With r2SCAN with spin–orbit coupling, we obtain for CrMnRu2 intermetallic in Amm2, orthorhombic a m_orb(Cr) for M ∥ [0 1 −0.06] of 0.008 Bohr magnetons, an orbital moment of Cr for a-axis magnetisation of 0.001 Bohr magnetons and an orbital moment of Mn for a-axis magnetisation of 0.020 Bohr magnetons. Calculations on magnesium copper arsenide (MgCuAs) in P4/nmm, tetragonal with GW (G0W0 from HSE06) yield a theoretical E_gap of 0.4 eV. Calculations on lanthanum zinc gallium silicide (La2Zn4Ga3Si) in P-4m2, tetragonal with r2SCAN yield a 44 component of the elastic stiffness tensor in Voigt notation of 27.2 GPa. Calculations on Al3AsSe3 in Cm with r2SCAN+rVV10 yield a phonon contribution to the Helmholtz free energy (T = 298 K) of -6 meV/atom. Calculations on gold-197 Mössbauer spectra of potassium magnesium gold selenide (KMgAuSe2) in Cmme, orthorhombic with r2SCAN+rVV10 yield an electric quadrupole splitting at the gold nucleus of -5.31 mm/s, a V_zz at the Au nucleus of -48.0 ×10²¹ V/m² and a η of the EFG at Au of 0.51. Calculations on a Ba self-interstitial (Ba(i)) in barium aluminum oxide (BaAl4O7) in Pnma, orthorhombic (in the growth regime where the defect forms most readily) with r2SCAN with HSE06 band edges (remark: further charges may be stable) yield a formation energy at the VBM for charge state +2 of -5.50 eV and a formation energy at the VBM for charge state +1 of -0.23 eV. With HSE06, we obtain for cobalt rhodium tantalum oxide (CoRhTaO6) in P42nm, tetragonal a theoretical E_gap of 1.1 eV. With r2SCAN, we obtain for gold-197 Mössbauer spectra of magnesium platinum gold oxide (MgPt2AuO6) in Cmmm, orthorhombic an electric quadrupole splitting at the gold nucleus of 3.54 mm/s, a V_zz at the Au nucleus of 33.0 ×10²¹ V/m² and a η of the EFG at Au of 0.26. With r2SCAN with HSE06 band edges, we obtain for a S-on-N antisite (S(N)) in La3ONS2 in C2/m, monoclinic (in the growth regime where the defect forms most readily) (remark: further charges may be stable) an E_form (E_F at midgap) of 0.16 eV. Calculations on Si vacancy in Ca2TiSnSi2O10 in P-1 with r2SCAN with HSE06 band edges (remark: further charges may be stable) yield a number of unpaired spins in charge state +4 of 2. Calculations on iridium-193 Mössbauer spectra of zirconium iridium boride (ZrIr3B4) in P63/m, hexagonal with r2SCAN yield an electric quadrupole splitting at the iridium nucleus of 1.65 mm/s, a V_zz at the Ir nucleus of 10.3 ×10²¹ V/m² and a η of the EFG at Ir of 0.47. With r2SCAN, we obtain for HfZr2Au6 in C2/m a η of the EFG at Hf of 0.51.